| Formula | Symmetry | System | Functional | Computed smallest direct gap [eV] |
|---|---|---|---|---|
| PbSi5N8 | R-3m | - | PBE0@PBE | 2.974 |
| Hf2ZrS6 | R-3 | (0001) in-plane biaxial strain of +2% | LDA | 1.409 |
| SnSi2O6 | C222 | - | HSE03 | 4.870 |
| In2GaP3 | Imm2 | +2.25% shear strain between [010] and [100] | HSE06@PBE | 1.604 |